Simulation summary

Task: estimate the r²SCAN result for RhFeCa₃O₆ (R3̄c).
Answer: magnetic moment 0.00 Bohr magnetons per atom

Task: estimate the r²SCAN result for BiTi₂Zr (Cmcm).
Answer: magnetic moment 0.00 Bohr magnetons per atom

Q: What does r²SCAN give for Zn3Ga (Pm-3m)?
A: The magnetic moment is 0.00 Bohr magnetons per atom.

Q: What does r²SCAN give for Ni₁₃Fe₃ (P6̄m2)?
A: The magnetic moment is 1.15 Bohr magnetons per atom.

Task: estimate the r2SCAN+rVV10 result for Bi14O16(SO2)(SO4)4 (C2).
Answer: magnetic moment 0.00 Bohr magnetons per atom

Task: estimate the r²SCAN result for GaCoMg (Cmcm).
Answer: magnetic moment 0.45 Bohr magnetons per atom

Task: estimate the r²SCAN result for RhNi₂Ca₄C₅ (C2/m).
Answer: magnetic moment 0.00 Bohr magnetons per atom

Q: What does r²SCAN give for TaBi₆O₁₂ (R3̄)?
A: The magnetic moment is 0.00 Bohr magnetons per atom.

Q: What does r²SCAN give for Na₂SiTeO₆ (R3)?
A: The magnetic moment is 0.00 Bohr magnetons per atom.

Q: What does GGA-PBEsol give for Al₂Fe₃Ge₄ (Cmcm)?
A: The magnetic moment is 0.00 Bohr magnetons per atom.

Task: estimate the r²SCAN result for hexagonal beryllium nitride.
Answer: magnetic moment 0.00 Bohr magnetons per atom

Q: What does r²SCAN give for TcVHf (Imma)?
A: The magnetic moment is 0.00 Bohr magnetons per atom.